formula & symmetry & system & functional & remark & DOS within ~0.2 eV of E$_{F}$ [states/eV per atom] \\
\hline
tetragonal CaPdPtGe$_{2}$ & No. 129 & (100) slab, thickness t = 4.3 Å & PBEsol & doubtful & 0.453 \\
trigonal InGaTe & No. 156 & (11-20) slab, thickness t = 10.4 Å & WC & - & 0.302 \\